Computed values

Si28B6P4O75 glass (a borophosphosilicate with Si, B and P in the atomic proportions 14:3:2), reaction B-O + HBr → B-Br + H-O of one molecule with one B-O bond, at one 1.38 Å bond picked as typical, with the attacked B bonded to 3 O, and the leaving O to 1 B and 1 P at an angle of 142° to the bond, in the product by r2SCAN+rVV10 (remark: the glass is a bond-switching model) => Bader charge on the attacked B atom 2.25 e, QTAIM charge of the leaving O atom -1.45 e, Bader effective charge of the Br atom originating from the molecule -0.61 e, net Bader charge on the transferring H 0.68 e
amorphous SiBCN with 8% H (modelled as Si28B24N54C8H10), reaction B-N + CH3OH → B-OCH3 + H-N of one molecule with one B-N bond, at one 1.43 Å bond picked as typical, with the attacked B bonded to 2 N and 1 C, and the leaving N to 2 B and 1 Si at angles of 107° and 120° to the bond, before the molecule comes by r2SCAN+rVV10 (remark: the glass is a bond-switching model) => Bader charge on the attacked B atom 2.12 e, QTAIM charge of the leaving N atom -2.24 e
a-BN with sp² hybridization, reaction B-N + H2S → B-SH + H-N of one molecule with one B-N bond, at one 1.51 Å bond picked as typical, with the attacked B bonded to 3 N, and the leaving N to 3 B at angles of 102° and 125° to the bond, in the product by r2SCAN+rVV10 (remark: the glass is a bond-switching model; other bonds change too) => Bader charge on the attacked B atom 2.12 e, QTAIM charge of the leaving N atom -1.95 e, Bader effective charge of the S atom originating from the molecule -0.58 e, net Bader charge on the transferring H 0.46 e